Cd₂MgSSe₂ in No. 44 by BEEF-vdW → ΔH_f -0.89 eV/atom
Zr3PO in R-3, R-3 order with 62% unlike pairs by r2SCAN meta-GGA → ΔH_f -1.61 eV/atom
Rb3AsS4 in I-43m by PET-MAD-S 1.6 (machine-learned potential) → ΔH_f -1.03 eV/atom
Cu₂Se₃ in No. 166 by rVV10 → ΔH_f -0.01 eV/atom
HgCuNaSiS₄ in No. 82 by SCAN (remark: doubtful: it includes the strain energy of another functional's geometry) → ΔH_f -0.69 eV/atom
Ag2TeCl6 in R3, R3 order with 33% unlike pairs by PET-OMAD-S+D3(BJ) (machine-learned potential) → ΔH_f -0.52 eV/atom
Ta₂RuCu in No. 123 by PET-OMat-S (machine-learned potential) → ΔH_f -0.06 eV/atom
CaCu in Pm-3m by r2SCAN meta-GGA → ΔH_f 0.01 eV/atom
Al₅Rh₆Ta in No. 65 by HSE06 hybrid DFT (remark: doubtful: it includes the strain energy of another functional's geometry) → ΔH_f -1.18 eV/atom
Pt3S2Se2Te2 in P3m1 by DFT-LDA (remark: doubtful: it includes the strain energy of another functional's geometry) → ΔH_f -0.36 eV/atom
ScSiGe in Cmcm by r²SCAN+rVV10 → ΔH_f -0.46 eV/atom
ordered CdS₀.₆Se₀.₄ in No. 8 by rSCAN (remark: doubtful: it includes the strain energy of another functional's geometry) → ΔH_f -0.77 eV/atom